When ZnNiPr2 (space group P2_1/m, No. 11) is calculated with DFT (r2SCAN), the bulk modulus is 49 GPa.

When VNiCuO4 (space group P4_122, No. 91) is calculated with r2SCAN+U, the bulk modulus is 174 GPa.

We ran DFT (r2SCAN) on Ta6CN2 (space group P-31m, No. 162) and found that its bulk modulus is 296 GPa.

We ran DFT (r2SCAN) on PbSn(BO3)2 (space group R-3) and found that its bulk modulus is 122 GPa.